First-principles data

Compound & Space group & System & Functional & Remark & IP [eV] \\
\hline
CaBe$_{2}$Sb$_{2}$ & P$\bar{3}$m1, trigonal & (0001) facet & r2SCAN+rVV10 & - & 4.75 \\
Be$_{3}$TeSe$_{2}$ & Imm2, orthorhombic & (100) facet & r2SCAN+rVV10 & - & 5.98 \\
YNb3Se6 & P6322 & (0001) surface & r²SCAN & - & 2.18 \\
Ca$_{3}$PI$_{3}$ & I4$_{1}$32, cubic & (100) facet & r²SCAN & - & 4.85 \\
La2AlRhO6 & R-3 & (11-20) surface & r²SCAN & - & 5.23 \\
LiCuO$_{2}$ & P$\bar{4}$m2, tetragonal & (001) facet & r2SCAN+U+rVV10 & - & 6.64 \\
AgAu2In3O6 & C2/m & (13-1) surface & r2SCAN+rVV10 & - & 5.42 \\
ordered Ga$_{0.2}$Al$_{0.8}$N & P6$_{3}$mc, hexagonal & (10$\bar{1}$0) facet & r2SCAN+rVV10 & - & 5.69 \\
NdYB$_{2}$N$_{4}$ & C2, monoclinic & (10$\bar{1}$) facet & r²SCAN & 4f levels left out & 3.20 \\
CdBeO2 & Pna21 & (100) surface & r²SCAN & - & 5.75 \\
BaAu$_{2}$O$_{2}$ & I4$_{1}$/amd, tetragonal & (103) facet & r2SCAN+rVV10 & - & 4.52 \\
TiSi$_{2}$O$_{6}$ & C2, monoclinic & (001) facet & r²SCAN & - & 8.41 \\